{"formula": "Br₆RbV", "sg": "C2/m", "case": "on the lattice of CsVBr6", "xc": "PBEsol", "remark": "without LO-TO splitting", "ω_max(Γ) [cm-1]": 213}
{"formula": "15R-CSi", "case": "+1.6% biaxial strain in the (11-20) plane, other dimensions held", "xc": "HSE06", "average nearest-neighbor distance ⟨dNN⟩ [Å]": 1.896, "shortest Si–X distance (X in the first shell) [Å]": 1.895, "maximum first-shell bond length around silicon [Å]": 1.918}
{"formula": "Ag₃Br₄Cu", "sg": "P4̄3m", "xc": "PBEsol", "formation energy [eV/atom]": -0.36}
{"formula": "cubic Al₃Ti", "case": "+1% biaxial strain in the (001) plane, other dimensions held", "xc": "HSE06", "remark": "without LO-TO splitting", "ω_max(Γ) [cm-1]": 344}
{"formula": "Fe₂NiPb", "sg": "F4̄3m", "xc": "PET-OMat-S (machine-learned potential)", "remark": "without LO-TO splitting", "ω_max(Γ) [cm-1]": 205}
{"formula": "Sc2H2O2SeS", "sg": "Pm", "xc": "PBEsol", "low-frequency dielectric constant": 12.9}
{"formula": "K2NaLiTe2", "sg": "P-4m2", "xc": "GW (G0W0 from r²SCAN)", "computed Eg [eV]": 3.92}
{"formula": "BeHgTe₃Zn", "sg": "Cc", "xc": "SCAN+rVV10", "remark": "doubtful: it includes the strain energy of another functional's geometry", "formation energy [eV/atom]": -0.32}
{"formula": "Br₆CuHfLi", "sg": "R3", "case": "+2.25% shear strain between [1-100] and [0001]", "xc": "HSE06+D3(BJ)", "remark": "without LO-TO splitting", "ω_max(Γ) [cm-1]": 264}
{"formula": "Al4CN2O", "sg": "I-42m", "xc": "SOGGA", "formation energy [eV/atom]": -1.29}
{"formula": "MgCuAl4", "sg": "C2/m", "xc": "TASK", "density of electronic states g(E) within roughly 0.2 eV on either side of the Fermi level [states/eV per atom]": 0.320}
{"formula": "C₃Hf₂Ti", "sg": "I4/mmm", "xc": "PBEsol", "density of electronic states g(E) within roughly 0.2 eV on either side of the Fermi level [states/eV per atom]": 0.140, "polycrystalline shear modulus in the Voigt-Reuss-Hill approximation [GPa]": 185.2, "Young's modulus E in the Hill approximation [GPa]": 445.4, "elastic stiffness constant C11 [GPa]": 494.0, "elastic stiffness constant C12 [GPa]": 147.3, "elastic stiffness constant C13 [GPa]": 105.2}